Computed values

At the DFT-PBEsol level, the neutral Mn vacancy (Vac_Mn) in Mn4VZr (F-43m) (vs. pure elements, 24 atoms/cell) shows an E_form of 2.15 eV.